Compound & Space group & Method & Remark & Result & experimental value \\
\hline
YHPo & P-6m2, no. 187 & DFT (r2SCAN) & - & volume 20.9 Å³/atom & - \\
Au$_7$GeBi$_2$ & P-4m2, no. 115 & DFT (r2SCAN) & - & colour CIELAB (L*) 86; colour CIELAB (a*) 1; colour CIELAB (b*) 6; colour CIELAB (C*) 7 & - \\
Na$_2$Ni$_3$(PO$_4$)$_2$(OH)$_2$ & C2/m, no. 12 & r2SCAN+U & - & Neel temperature 20 K; mean field temperature 42 K; Curie Weiss temperature 18 K; magnon bandwidth 20 meV; fastest magnon speed 2.4 km/s & Néel temperature 33.4 K \\
TbSF & P4/nmm, no. 129 & DFT (r2SCAN) & - & nearest neighbours (Tb–F) 2.44 Å; nearest neighbours (Tb–S) 2.82 Å & - \\
TmOCl & R-3m & r2SCAN+rVV10 shifted to the HSE06 gap & 4f levels left out & onset of direct absorption at 1 per μm 6.52 eV; calculated onset above band gap 0.52 eV; onset of direct absorption at 10 per μm 7.06 eV; direct absorption at 589 nm 0.00 per μm; efficiency of an ideal solar cell 0.5 μm thick by direct absorption 0.0 % & - \\
Zr$_5$Rh$_2$In$_4$ & Pbam, no. 55 & DFT (r2SCAN) & - & unscreened plasma energy of free electrons 2.56 eV; least unscreened plasma energy over polarisations 1.11 eV; lowest plasmon 14.17 eV; sunlight absorbed by an opaque piece 43 %; daylight through a 10 nm film 20 %; width of hyperbolic range 0.01 eV & - \\
Tl$_3$CaNi$_2$F$_9$ & P-3m1, no. 164 & r2SCAN+U & - & Neel temperature 35 K; mean field temperature 100 K; Curie Weiss temperature -104 K; magnon bandwidth 26 meV; fastest magnon speed 9.4 km/s & - \\
Ba$_4$ZrTi$_3$O$_{12}$ & I4mm, no. 107 & r2SCAN shifted to the HSE06 gap & - & onset of direct absorption at 1 per μm 3.90 eV; calculated onset above band gap 0.36 eV; onset of direct absorption at 10 per μm 4.32 eV; direct absorption at 589 nm 0.00 per μm; efficiency of an ideal solar cell 0.5 μm thick by direct absorption 0.1 % & - \\
Ni$_3$Cu$_4$Zn & C2/m, no. 12 & DFT (r2SCAN) & - & resistivity times mean free path along worst axis 15.0 ×10⁻¹⁶ Ω m² & - \\
Sr$_2$CuHfSe$_5$ & Cmc2$_1$, no. 36 & r2SCAN+rVV10 & - & states at the Fermi level 0.37 per eV per atom & - \\
La$_2$Ru$_2$Ga & Cmce, no. 64 & DFT (r2SCAN) & - & calculated band gap 0.00 eV & - \\
Pd$_6$Pt$_2$Au$_3$ & P-1, no. 2 & DFT (r2SCAN) & - & states at the Fermi level 1.00 per eV per atom & - \\
NbO(AsO$_4$) & Pna2$_1$, no. 33 & DFT (r2SCAN) & - & hole mass (along c) 5.5 m_e; hole mass (along b) 7.1 m_e; hole mass (along a) 24 m_e & - \\
In$_5$Sn$_2$Bi$_5$ & C2/m, no. 12 & r2SCAN+rVV10 & - & band centre from the Fermi level (filled shells, Sn 5p) -3.07 eV; electrons per atom (filled shells, Bi 6s) 1.8; band centre from the Fermi level (filled shells, Bi 6s) -10.75 eV; electrons per atom (filled shells, Bi 6p) 3.0; band centre from the Fermi level (filled shells, Bi 6p) -2.82 eV & - \\
Ce$_5$NdN$_6$ & C2/m, no. 12 & DFT (r2SCAN) & - & net moment without the 4f moments of Nd 3.25 μB per formula unit; magnetisation without the 4f moments of Nd 0.19 T; spin polarisation at Fermi level percent without the 4f moments of Nd 69 & - \\
Ba3Sr2Mg & Cmmm & DFT (r2SCAN) & - & nearest neighbours (Ba–Mg) 3.77 Å; nearest neighbours (Ba–Sr) 3.97 Å & - \\